First-principles data

When TiSi2O6 (space group C2/c) (temperature: 300, grain: 20, mass of: Si, mass: 72.6) is calculated with Boltzmann equation in r2SCAN, with Si's mass set to 72.6, the mean phonon thermal conductivity κ_ph for 20 nm grains at room temperature from the Boltzmann transport equation with r2SCAN force constants and an altered mass for one atomic species is 4.15 W/m-K.

We ran Boltzmann equation in r2SCAN, with Zn's mass set to 9 on ZnLiBO3 (space group Cc) (temperature: 300, grain: 20, mass of: Zn, mass: 9.0) and found that its mean phonon thermal conductivity κ_ph for 20 nm grains at room temperature from the Boltzmann transport equation with r2SCAN force constants and an altered mass for one atomic species is 3.51 W/m-K.

We ran Boltzmann equation in r2SCAN+rVV10, with S's mass set to 74.9 on Ga4HgAs4S (space group I-4) (temperature: 300, grain: 20, mass of: S, mass: 74.9) and found that its mean phonon thermal conductivity κ_ph for 20 nm grains at room temperature from the Boltzmann transport equation with r2SCAN force constants and an altered mass for one atomic species is 1.23 W/m-K.

We ran Boltzmann equation in r2SCAN+rVV10, with S's mass set to 127.6 on ordered MgTe0.5S0.5 (space group R3m) (temperature: 300, grain: 20, mass of: S, mass: 127.6) and found that its mean phonon thermal conductivity κ_ph for 20 nm grains at room temperature from the Boltzmann transport equation with r2SCAN force constants and an altered mass for one atomic species is 3.25 W/m-K.

We ran Boltzmann equation in r2SCAN+rVV10, with Hg's mass set to 112.4 on HgAg2GeTe4 (space group I-4) (temperature: 300, grain: 20, mass of: Hg, mass: 112.4) and found that its mean phonon thermal conductivity κ_ph for 20 nm grains at room temperature from the Boltzmann transport equation with r2SCAN force constants and an altered mass for one atomic species is 0.35 W/m-K.

When In2HgO4 (space group Fd-3m) (temperature: 300, grain: 20, mass of: Hg, mass: 65.0) is calculated with Boltzmann equation in r2SCAN, with Hg's mass set to 65, the mean phonon thermal conductivity κ_ph for 20 nm grains at room temperature from the Boltzmann transport equation with r2SCAN force constants and an altered mass for one atomic species is 2.49 W/m-K.

When VLaN3 (space group C2/m) (temperature: 300, grain: 20, mass of: V, mass: 180.9) is calculated with Boltzmann equation in r2SCAN, with V's mass set to 180.9, the mean phonon thermal conductivity κ_ph for 20 nm grains at room temperature from the Boltzmann transport equation with r2SCAN force constants and an altered mass for one atomic species is 1.33 W/m-K.

When orthorhombic ZnSiN2 (space group Pna21) (temperature: 300, grain: 20, mass of: Si, mass: 65.4) is calculated with Boltzmann equation in r2SCAN, with Si's mass set to 65.4, the mean phonon thermal conductivity κ_ph for 20 nm grains at room temperature from the Boltzmann transport equation with r2SCAN force constants and an altered mass for one atomic species is 5.81 W/m-K.

When MgMoN2 (space group P63/mmc) (temperature: 300, grain: 20, mass of: Mg, mass: 96.0) is calculated with Boltzmann equation in r2SCAN+rVV10, with Mg's mass set to 96, the mean phonon thermal conductivity κ_ph for 20 nm grains at room temperature from the Boltzmann transport equation with r2SCAN force constants and an altered mass for one atomic species is 12.25 W/m-K.

When WMg3N4 (space group Pmn21) (temperature: 300, grain: 20, mass of: W, mass: 24.3) is calculated with Boltzmann equation in r2SCAN, with W's mass set to 24.3, the mean phonon thermal conductivity κ_ph for 20 nm grains at room temperature from the Boltzmann transport equation with r2SCAN force constants and an altered mass for one atomic species is 9.72 W/m-K.

We ran Boltzmann equation in r2SCAN, with Sn's mass set to 28.1 on Al2SnO5 (space group P-1) (temperature: 300, grain: 20, mass of: Sn, mass: 28.1) and found that its mean phonon thermal conductivity κ_ph for 20 nm grains at room temperature from the Boltzmann transport equation with r2SCAN force constants and an altered mass for one atomic species is 4.60 W/m-K.

We ran Boltzmann equation in r2SCAN, with Ga's mass set to 28.1 on ZnGa2GeN4 (space group Pmn21) (temperature: 300, grain: 20, mass of: Ga, mass: 28.1) and found that its mean phonon thermal conductivity κ_ph for 20 nm grains at room temperature from the Boltzmann transport equation with r2SCAN force constants and an altered mass for one atomic species is 7.14 W/m-K.

We ran Boltzmann equation in r2SCAN, with Al's mass set to 69.7 on Al10MgO16 (space group R3m) (temperature: 300, grain: 20, mass of: Al, mass: 69.7) and found that its mean phonon thermal conductivity κ_ph for 20 nm grains at room temperature from the Boltzmann transport equation with r2SCAN force constants and an altered mass for one atomic species is 4.26 W/m-K.

When AlGaZn3O6 (space group R3m) (temperature: 300, grain: 20, mass of: Ga, mass: 114.8) is calculated with Boltzmann equation in r2SCAN, with Ga's mass set to 114.8, the mean phonon thermal conductivity κ_ph for 20 nm grains at room temperature from the Boltzmann transport equation with r2SCAN force constants and an altered mass for one atomic species is 5.21 W/m-K.

We ran Boltzmann equation in r2SCAN, with Sr's mass set to 24.3 on SrTiP2O8 (space group C2/c) (temperature: 300, grain: 20, mass of: Sr, mass: 24.3) and found that its mean phonon thermal conductivity κ_ph for 20 nm grains at room temperature from the Boltzmann transport equation with r2SCAN force constants and an altered mass for one atomic species is 2.12 W/m-K.

When tetragonal ZrOS (space group P4/nmm) (temperature: 300, grain: 20, mass of: S, mass: 16.0) is calculated with Boltzmann equation in r2SCAN, with S's mass set to 16, the mean phonon thermal conductivity κ_ph for 20 nm grains at room temperature from the Boltzmann transport equation with r2SCAN force constants and an altered mass for one atomic species is 6.95 W/m-K.

We ran Boltzmann equation in r2SCAN, with Ca's mass set to 87.6 on CaNb2O6 (space group P21/c) (temperature: 300, grain: 20, mass of: Ca, mass: 87.6) and found that its mean phonon thermal conductivity κ_ph for 20 nm grains at room temperature from the Boltzmann transport equation with r2SCAN force constants and an altered mass for one atomic species is 2.46 W/m-K.

When Lu2SrO4 (space group Cmcm) (temperature: 300, grain: 20, mass of: Lu, mass: 45.0) is calculated with Boltzmann equation in r2SCAN, with Lu's mass set to 45, the mean phonon thermal conductivity κ_ph for 20 nm grains at room temperature from the Boltzmann transport equation with r2SCAN force constants and an altered mass for one atomic species is 4.52 W/m-K.

We ran Boltzmann equation in r2SCAN+rVV10, with Se's mass set to 127.6 on BiGa2Se4 (space group P4/nnc) (temperature: 300, grain: 20, mass of: Se, mass: 127.6) and found that its mean phonon thermal conductivity κ_ph for 20 nm grains at room temperature from the Boltzmann transport equation with r2SCAN force constants and an altered mass for one atomic species is 0.98 W/m-K.

We ran Boltzmann equation in r2SCAN, with As's mass set to 50.9 on scheelite-type LuAsO4 (temperature: 300, grain: 20, mass of: As, mass: 50.9) and found that its mean phonon thermal conductivity κ_ph for 20 nm grains at room temperature from the Boltzmann transport equation with r2SCAN force constants and an altered mass for one atomic species is 3.35 W/m-K.

We ran Boltzmann equation in r2SCAN+rVV10, with Mg's mass set to 112.4 on MgCd4Se5 (space group I-4) (temperature: 300, grain: 20, mass of: Mg, mass: 112.4) and found that its mean phonon thermal conductivity κ_ph for 20 nm grains at room temperature from the Boltzmann transport equation with r2SCAN force constants and an altered mass for one atomic species is 1.44 W/m-K.

We ran Boltzmann equation in r2SCAN, with Li's mass set to 1 on YLiF4 (space group I41/a) (temperature: 300, grain: 20, mass of: Li, mass: 1.0) and found that its mean phonon thermal conductivity κ_ph for 20 nm grains at room temperature from the Boltzmann transport equation with r2SCAN force constants and an altered mass for one atomic species is 2.68 W/m-K.

We ran Boltzmann equation in r2SCAN, with Li's mass set to 1 on HfLiON (space group I41md) (temperature: 300, grain: 20, mass of: Li, mass: 1.0) and found that its mean phonon thermal conductivity κ_ph for 20 nm grains at room temperature from the Boltzmann transport equation with r2SCAN force constants and an altered mass for one atomic species is 3.35 W/m-K.

We ran Boltzmann equation in r2SCAN, with Mg's mass set to 1 on MgB4 (space group Pnma) (temperature: 300, grain: 20, mass of: Mg, mass: 1.0) and found that its mean phonon thermal conductivity κ_ph for 20 nm grains at room temperature from the Boltzmann transport equation with r2SCAN force constants and an altered mass for one atomic species is 12.46 W/m-K.